First-principles data

Q: What does DFT-r2SCAN give for wurtzite-stannite Ag2HgSnSe4 (+1% uniaxial strain parallel to [010])?
A: The strain energy per atom is 0.295 meV atom⁻¹ and the uniaxial stress (+ tensile, − compressive) is 0.352 GPa.

Task: estimate the DFT-PBEsol result for TiZrO4 (C2/m) (-3% uniaxial strain parallel to [001]).
Answer: median ħω of optical transitions 6.652 eV, strain energy per atom 6.471 meV atom⁻¹ and uniaxial stress (+ tensile, − compressive) -4.896 GPa